First-principles data

Task: estimate the r2SCAN result for ilmenite NaBiO₃.
Answer: shear modulus μ 32 GPa and elastic modulus 82 GPa

Q: What does r2SCAN give for hexagonal PuRh₃B₂ (space group P6/mmm, No. 191)?
A: The magnetization M is 0.00 μ_B/atom.

Task: estimate the G₀W₀@r2SCAN, before the exciton result for orthorhombic CsKTe₃ (space group Cmc2₁, No. 36).
Answer: theoretical G₀W₀ quasiparticle gap (excitonic effects neglected) 1.35 eV

Q: What does r2SCAN+rVV10 give for rhombohedral In₂TeS₂ (space group R3m, No. 160)?
A: The shear modulus μ is 15 GPa and the elastic modulus is 40 GPa.

Task: estimate the r2SCAN result for rhombohedral Na₂H(BH₄) (space group R3m, No. 160) (remark: the crystal is unstable).
Answer: H₂ release energy 0.58 eV per molecule

Task: estimate the r2SCAN result for monoclinic MgB₂O₄ (space group C2/c, No. 15).
Answer: shear modulus μ 102 GPa and elastic modulus 253 GPa

Task: estimate the r2SCAN result for monoclinic NiFeS₄ (space group P2₁/c, No. 14).
Answer: V_avg (vs. Li, lower cutoff 0.05 V) 1.94 V, Li storage capacity down to 0.05 V 883 mAh/g and ΔV/V_0 after Li uptake to a lower cutoff of 0.05 V 142 %

Task: estimate the rev-vdW-DF2 result for P2Cl4 (space group P-1).
Answer: formation energy from the elements -0.69 eV atom⁻¹

Q: What does r2SCAN give for cubic W₇Cr (space group Im-3m, No. 229)?
A: The incompressibility is 306 GPa.

Q: What does r2SCAN give for the (1 0 1) surface plane of tetragonal Nb₅Ge₃ (space group I4/mcm, No. 140)?
A: The surface energy is 1.94 J m-2.

Q: What does r2SCAN give for Sr2CdTeO6 (space group P21/c)?
A: The ε_∞ (r2SCAN) is 3.84.

Q: What does r2SCAN+rVV10 give for Li2CdGeS4 (space group Pmn21)?
A: The magnetization M is 0.00 μ_B/atom.

Task: estimate the r2SCAN+rVV10 result for the (023) surface of Sm4AlS2 (space group Cmcm).
Answer: work function Φ 3.14 eV

Task: estimate the r2SCAN result for hexagonal TiV₂ (space group P6/mmm, No. 191).
Answer: decomposition energy (negative if stable) 155 meV per atom

Task: estimate the r2SCAN+DMFT at 600 K with a fixed double counting result for β-MnNi (double counting: fixed, kelvin: 600).
Answer: DMFT magnetic-ion character of the band-edge states (lesser of the two edge values, 0 if there is no gap or a broad band defines it) 0.00 %

Task: estimate the the RPA on formation and cohesion (on r2SCAN's orbitals) result for tetragonal ordered CaSe₀.₂S₀.₈ (space group I4/mmm, No. 139).
Answer: cohesive energy in the random-phase approximation 4.52 eV atom⁻¹ and formation energy from exact exchange plus RPA correlation (EXX+RPA) -2.41 eV atom⁻¹

Q: What does r2SCAN+rVV10 give for Cd3ZnSe4 (space group P-43m)?
A: The volume is 26.8 Å³ per atom.

Task: estimate the r2SCAN+DMFT at 600 K, paramagnetic result for Mn₂SiS₄ olivine.
Answer: largest equal-time local moment ⟨m_z²⟩^(1/2) from dynamical mean-field theory (DMFT) 4.80 μ_B, largest persistent on-site moment along one axis in the paramagnetic DMFT solution 4.78 μ_B and DMFT band gap in the paramagnetic phase 2.59 eV

Task: estimate the r2SCAN result for tetragonal Fe₆CoSi (space group P4/mmm, No. 123).
Answer: mass density 7.68 g/cc, decomposition energy (negative if stable) 29 meV per atom, E_coh 4.82 eV atom⁻¹ and D(E_F) 0.53 per eV per atom

Q: What does r2SCAN give for the (111) surface of MnAl3 (space group I4/mmm)?
A: The surface energy is 1.12 J m-2.

Task: estimate the r2SCAN result for monoclinic La₁₅Ni₈O₃₂ (space group Cm, No. 8).
Answer: theoretical band gap 0.00 eV

Task: estimate the r2SCAN result for YCoGe2 (space group Cmcm).
Answer: mass density 6.95 g/cc, decomposition energy (negative if stable) 7 meV per atom, E_coh 4.76 eV atom⁻¹ and D(E_F) 0.43 per eV per atom

Task: estimate the r2SCAN result for orthorhombic MnNiGe (space group Pnma, No. 62) (remark: the magnetic order is undecided).
Answer: magnetization M 1.11 μ_B/atom

Q: What does r2SCAN give for rhombohedral Sr₂NI (space group R-3m, No. 166)?
A: The formation energy from the elements is -1.30 eV atom⁻¹.